formula  space group  theory  max. atomic moment [Bohr magnetons]  J_s [T]  modulus of the electron spin polarization P(E_F) [%]  energetic preference for ferromagnetism over the lowest-lying alternative ordering [meV per magnetic atom]
KLaFe2O6  P4/mmm  r²SCAN  3.12  0.00  0.0  -29